Calculated properties

Formula & Space group & Functional & Result \\
\hline
GaCoLi$_{2}$F$_{8}$ & Cmmm, orthorhombic & r²SCAN+U shifted to the HSE06 gap & refractive index at 589 nm (along a) 1.61; refractive index at 589 nm (along b) 1.47; refractive index at 589 nm (along c) 1.52 \\
NbRhO$_{4}$ & P2/c, monoclinic & r²SCAN shifted to the HSE06 gap & refractive index at 589 nm (along b) 2.87; refractive index at 589 nm (at 40° from a) 2.92; refractive index at 589 nm (at 41° from c) 3.01 \\